Simulation summary

Calculations on NiO₄F₂ in Pca2₁ with r2SCAN+rVV10 yield an elastic constant (C44) of 4.8 GPa, an elastic constant (C55) of 9.7 GPa and an elastic constant (C66) of 5.8 GPa. With r2SCAN+rVV10, we obtain for h-gallium(II) telluride a mean Bader basin volume (Ga) of 20.0 Å³ and a mean Bader basin volume (Te) of 40.9 Å³. Calculations on CeOF in P4/nmm with r2SCAN+U yield an electron density of states mass of 9.7 m_e, an effective density of conduction states at 300 K of 7.6e+20 per cm³, a distance to the next conduction band of its spin of 0.00 eV, a distance to the conduction bottom of the other spin of 0.44 eV, a hole mass of 21 m_e and a hole density of states mass of 11 m_e. With DFT (r2SCAN), we obtain for CaLaSn in I4/mmm a mean Bader charge (Ca) of 1.16 e, a mean Bader charge (La) of 1.34 e and a mean Bader charge (Sn) of -2.21 e. With DFT (r2SCAN), we obtain for the zirconium platinum antimonide ZrPt₅Sb in P4/mmm a calculated band gap with spin-orbit coupling of 0.00 eV. With hybrid DFT (HSE06), we obtain for Cs₃GeF₇ in P4/mbm a calculated least direct gap of 6.92 eV and a calculated band gap with spin-orbit coupling of 6.92 eV. With DFT (r2SCAN), we obtain for HfRu3Ga2 in P-3m1 a states at the Fermi level of 0.59 per eV per atom. Calculations on the V-Ni-Pd compound V₂Ni₃Pd₂ in C2/m with DFT (r2SCAN) yield a formation energy of -0.2 eV/atom.